Computed values

1. In4Te2SeS in P3m1: r2SCAN+D3(BJ) theoretical minimum direct energy gap 0.293 eV
2. Bi2TiWO8 in C2, +2.4% uniaxial strain along [010]: GGA-PBE reciprocal of the direction-averaged inverse hole effective mass 0.765 mₑ, energy relative to the unstrained structure 1.364 meV/atom, stress along the uniaxial loading direction (positive for tension) 1.585 GPa